{"formula": "hydroxylated monoclinic HfO2(-111) surface with terminal and bridging OH densities of 2.3 and 2.3 nm⁻², respectively", "case": "reaction O-H* + O-Zr(C5H5)(NMe2)2* → (O)2Zr(C5H5)(NMe2)* + HNMe2 (later ligand exchange; following O-H* + ZrCp(NMe2)3 → O-Zr(C5H5)(NMe2)2* + HNMe2; the grafted Zr is bonded to two O of the surface), 1.31 nm² cell", "xc": "transition-state theory on ωB97M-V//r²SCAN+rVV10", "remark": "r2SCAN+rVV10 missed its lab check on barriers; a higher saddle may lie on the way; the products lie above the transition state", "log10 of k in 1/s for the activated step at a temperature of 100 °C": -3.3, "log10 of k in 1/s for the activated step at a temperature of 200 °C": 0.3, "log10 of k in 1/s for the activated step at a temperature of 300 °C": 2.6, "log10 of k in 1/s for the activated step at a temperature of 400 °C": 4.2}
{"formula": "amorphous In-Ga-Zn oxide (In:Ga:Zn = 5:1:6)", "case": "In atom (bonded to 5 O; 3.41 Å from the defect) at interstitial H (charge -1; as H on metal; nearest metals Zn at 1.6 Å, Zn at 1.9 Å, In at 2.0 Å, Zn at 2.2 Å and In at 3.4 Å)", "xc": "DFT-r2SCAN", "remark": "not checked against measurements; a learned potential made the glass; usually not the lowest form at this charge; without the cell's charged background, about 0.2 eV higher per unit of positive charge; with the core hole its sign may differ", "initial-state chemical shift of the In 1s binding energy from its mean in the defect-free film [eV]": 0.17, "initial-state ΔBE(In 1s) vs. the same atom without the defect [eV]": 0.11}
{"formula": "cubic Y2O3", "case": "Si–H complex (Si_Y–H_i), charge +1, spin 1/2, on the Y site with 6 O at a mean 2.28 Å, about C1 symmetry, nucleus: O with 3 Y at 2.20 Å, 2.9 Å from the atom with the most spin", "xc": "r²SCAN on HSE06 geometries", "remark": "this charge is never the stable one", "¹⁷O nuclear quadrupole coupling e²Qq/h [MHz]": 0.74, "net unpaired spin inside the atomic Voronoi polyhedron [electrons]": 0.034}
{"formula": "monoclinic Ga2O3", "case": "Mo on the Ga site (Mo_Ga), charge 0, spin 3/2, on the Ga site with 6 O at a mean 2.00 Å, about Cs symmetry, nucleus: Ga with 4 O at 1.82 to 1.86 Å, 3.4 Å from the atom with the most spin, mean of 2 alike", "xc": "r²SCAN on HSE06 geometries", "remark": "the isotropic part lacks core polarization; in a test radical the isotropic part was over 25% off the all-electron value", "⁶⁹Ga isotropic hyperfine coupling [MHz]": 22.9, "b(⁶⁹Ga) (axial hf term, A∥ = a + 2b) [MHz]": 0.92}